Computed values

compound & symmetry & case & method & remark & result \\
\hline
tetragonal CaPdIn5 & P4/mmm & - & DFT-HSE06 & - & electronic DOS in a window of about ±0.4 eV centered on the Fermi energy 0.297 states/eV per atom \\
GeS & Amm2 & - & HISS & - & electronic DOS in a window of about ±0.4 eV centered on the Fermi energy 0.028 states/eV per atom \\
tetragonal HfRuPtSi2 & I-4m2 & neutral antisite Pt on the Ru sublattice, 45-atom cell & DFT-r2SCAN & - & electronic DOS in a window of about ±0.4 eV centered on the Fermi energy 0.343 states/eV per atom \\
monoclinic Hf2WTiO8 & Pm & Cl dopant on an O site (site 6 of 8), 1 in 16 & DFT (LDA) & doubtful & electronic DOS in a window of about ±0.4 eV centered on the Fermi energy 0.442 states/eV per atom; electron spin polarization in an energy window around EF 14.97 %; net spin magnetization integrated over the cell 1.537 μB \\
tetragonal Be12Au & I4/mmm & Pd dopant on an Au site, 1 in 4 & DFT-r2SCAN & - & electronic DOS in a window of about ±0.4 eV centered on the Fermi energy 0.206 states/eV per atom \\
Ir5GaAl4 & P4/mmm & - & DFT-PBEsol & - & electronic DOS in a window of about ±0.4 eV centered on the Fermi energy 0.386 states/eV per atom \\
Ni2TeSe3 & - & neutral Ni vacancy (next to 4 Se and 2 Te) in a sheet, 36-atom cell & DFT-PBEsol & - & electronic DOS in a window of about ±0.4 eV centered on the Fermi energy 0.464 states/eV per atom \\
orthorhombic ZrTi3Ge2 & Fmm2 & - & DFT-HSE06 & - & electronic DOS in a window of about ±0.4 eV centered on the Fermi energy 0.757 states/eV per atom \\
TiPt2CuAl2 & P2/m & - & DFT-PBEsol & - & electronic DOS in a window of about ±0.4 eV centered on the Fermi energy 0.446 states/eV per atom \\
Mg2Sc3Ni3 & P63/mcm & - & r²SCAN+rVV10 & - & electronic DOS in a window of about ±0.4 eV centered on the Fermi energy 0.754 states/eV per atom \\
cubic BaSr3Pd & Pm-3m & - & HISS & - & electronic DOS in a window of about ±0.4 eV centered on the Fermi energy 0.707 states/eV per atom; arithmetic mean of the Voigt and Reuss shear moduli 10.16 GPa; aggregate Young's modulus Y (VRH) 25.56 GPa; elastic stiffness c11 31.82 GPa; elastic stiffness c12 10.45 GPa; elastic stiffness c44 9.83 GPa \\
tetragonal Ba2SrMg & P4mm & neutral Ba vacancy (12-fold site), 32-atom cell & DFT-r2SCAN & - & electronic DOS in a window of about ±0.4 eV centered on the Fermi energy 1.281 states/eV per atom \\
trigonal ScNiAl & P31m & Ga dopant on an Al site, 1 in 9 & HSEsol & - & electronic DOS in a window of about ±0.4 eV centered on the Fermi energy 0.514 states/eV per atom \\
tetragonal Zr2TiC3 & I4/mmm & - & LDA (VWN) & - & electronic DOS in a window of about ±0.4 eV centered on the Fermi energy 0.163 states/eV per atom \\
orthorhombic La2Pt4PdGa3 & C222 & - & HSE12 & - & electronic DOS in a window of about ±0.4 eV centered on the Fermi energy 0.336 states/eV per atom \\
tetragonal CaRhN & P4_2/mmc & neutral C interstitial defect, 24-atom cell & DFT-PBEsol & - & electronic DOS in a window of about ±0.4 eV centered on the Fermi energy 0.414 states/eV per atom \\
hexagonal LuIr3B2 & P6/mmm & neutral Lu vacancy, 36-atom cell & DFT-PBEsol & - & electronic DOS in a window of about ±0.4 eV centered on the Fermi energy 0.356 states/eV per atom \\
monoclinic SrCaPtLi & Cm & - & DFT-r2SCAN & - & electronic DOS in a window of about ±0.4 eV centered on the Fermi energy 0.536 states/eV per atom; formation energy referenced to the R3m phases of Sr2PtLi and Ca2PtLi 1.390 meV atom⁻¹ \\
ThCr2Si2-type SrCo2Si2 & - & neutral Si vacancy, 25-atom cell & GAM & doubtful: it relaxed to a cell whose proportions differ from the given one's by over 8% & electronic DOS in a window of about ±0.4 eV centered on the Fermi energy 0.711 states/eV per atom \\
orthorhombic WPt2Ge3 & Pmc2_1 & neutral Ge vacancy (next to 2 Ge, 5 Pt and 1 W), 24-atom cell & DFT-HSE06 & - & electronic DOS in a window of about ±0.4 eV centered on the Fermi energy 0.254 states/eV per atom \\
Cr2GaC MAX phase & P63/mmc & Hg substituting for Ga, 1 in 8 & DFT-r2SCAN & doubtful & electronic DOS in a window of about ±0.4 eV centered on the Fermi energy 0.607 states/eV per atom; electron spin polarization in an energy window around EF 36.57 %; net spin magnetization integrated over the cell 21.4 μB \\
tetragonal BaRh2P2 & I4/mmm & neutral Ba vacancy, 25-atom cell & DFT-HSE06 & - & electronic DOS in a window of about ±0.4 eV centered on the Fermi energy 0.447 states/eV per atom \\
Ta4W3Mo4 & C2/m & neutral W vacancy (next to 3 Mo, 3 Ta and 2 W), 44-atom cell & DFT-r2SCAN & - & electronic DOS in a window of about ±0.4 eV centered on the Fermi energy 0.605 states/eV per atom \\
hexagonal Zr5Pb3Se & P6_3/mcm & - & MS1 & - & electronic DOS in a window of about ±0.4 eV centered on the Fermi energy 0.487 states/eV per atom \\
Ti4CdAg & Pmmn & - & EV93 & - & electronic DOS in a window of about ±0.4 eV centered on the Fermi energy 0.839 states/eV per atom \\
Sr5BiAs2 & Fmmm & Si substituting for As, 1 in 8 & r²SCAN+rVV10 & - & electronic DOS in a window of about ±0.4 eV centered on the Fermi energy 0.298 states/eV per atom \\
tetragonal La2Pt3NiGa4 & P-4m2 & - & WC & - & electronic DOS in a window of about ±0.4 eV centered on the Fermi energy 0.702 states/eV per atom \\
L12 PtCu3 & - & Zr dopant on a Cu site, 1 in 24 & BEEF-vdW & - & electronic DOS in a window of about ±0.4 eV centered on the Fermi energy 0.313 states/eV per atom \\
monoclinic Ti7MoCN3 & Cm & neutral Mo self-interstitial, 36-atom cell & DFT (LDA) & - & electronic DOS in a window of about ±0.4 eV centered on the Fermi energy 0.563 states/eV per atom \\
α-dicobalt silicide & - & - & optB86b-vdW & - & electronic DOS in a window of about ±0.4 eV centered on the Fermi energy 0.982 states/eV per atom; electron spin polarization in an energy window around EF -3.27 %; maximum spin magnetic moment on a single atom 0.274 μB \\
orthorhombic In4N3As & Pmm2 & - & DFT-HSE06 & - & electronic DOS in a window of about ±0.4 eV centered on the Fermi energy 0.055 states/eV per atom \\
trigonal Mg4BC & P3m1 & - & rev-vdW-DF2 & - & electronic DOS in a window of about ±0.4 eV centered on the Fermi energy 0.285 states/eV per atom \\